DFT results

r²SCAN run on Mn2GeSe4 (space group I-42m), (101) surface, 5.1 Å film (remark: not the ground state) finished: surface energy γ = 0.25 J/m^2
rVV10 run on rock-salt lead polonide, (001) surface plane, film thickness 16.4 Å (remark: doubtful: it includes the strain energy of another functional's geometry) finished: surface energy γ = 0.35 J/m^2
PET-OMAD-S (machine-learned potential) run on rhombohedral LaY4Se5 (space group R-3m, no. 166), (11-20) surface plane, film thickness 6.1 Å finished: surface energy γ = 0.87 J/m^2
r²SCAN run on TiSiO4 (space group P-421m), (001) surface, 11.4 Å film finished: surface energy γ = 2.33 J/m^2
HSE run on tetragonal Rb3AuI2 (space group I4/mmm, no. 139), (100) surface plane, film thickness 5.1 Å finished: surface energy γ = 0.14 J/m^2
SevenNet-l3i5 (machine-learned potential) run on Sr3RhIn3Sn2 (space group P-62m), (10-10) surface, 6.7 Å film finished: surface energy γ = 0.42 J/m^2
r²SCAN run on tetragonal TiAgCuAl (space group P4mm, no. 99), (110) surface plane, film thickness 6.0 Å finished: surface energy γ = 1.60 J/m^2
mBEEF run on L10 PdCd, (110) surface plane, film thickness 6.4 Å (remark: doubtful: it includes the strain energy of another functional's geometry) finished: surface energy γ = 0.95 J/m^2
PET-OMat-S (machine-learned potential) run on cubic LaYPdCu (space group F-43m, no. 216), (110) surface plane, film thickness 10.0 Å finished: surface energy γ = 0.65 J/m^2
r²SCAN run on hcp gold (space group P63/mmc, no. 194), (11-20) surface plane, film thickness 5.7 Å finished: surface energy γ = 1.00 J/m^2; vs measured: Au (Fm-3m): mean surface energy 1.39 J/m² (at melting point)
DFT-LDA run on orthorhombic PuOsB4 (space group Cmmm, no. 65), (010) surface plane, film thickness 9.4 Å (remark: not the ground state) finished: surface energy γ = 3.14 J/m^2
GGA-PBEsol run on monoclinic Ba8CuGa2 (space group C2/m, no. 12), (001) surface plane, film thickness 15.0 Å finished: surface energy γ = 0.48 J/m^2
GGA-PBEsol run on tetragonal Sc3MnNi2 (space group P4/mmm, no. 123), (110) surface plane, film thickness 4.4 Å finished: surface energy γ = 1.36 J/m^2
optB88-vdW run on hexagonal Ir3Co (space group P-6m2, no. 187), (11-20) surface plane, film thickness 5.4 Å (remark: doubtful: it includes the strain energy of another functional's geometry) finished: surface energy γ = 3.52 J/m^2
PET-MAD-S 1.6 (machine-learned potential) run on cubic Sc6Ga2N (space group Fm-3m, no. 225), (111) surface plane, film thickness 5.0 Å finished: surface energy γ = 1.35 J/m^2
PET-OMat-S (machine-learned potential) run on PbSn5Te6 (space group C2/m), (010) surface, 6.7 Å film finished: surface energy γ = 0.41 J/m^2